Computed values

At the HSE12s level, Y4HfN5 (space group I4/m) shows a calculated energy gap of 0.00 eV.

According to MS-B86bl, the (010) surface of Au3In2Sn (space group P21/m) (7.7 Å film) has a calculated energy gap of 0.00 eV.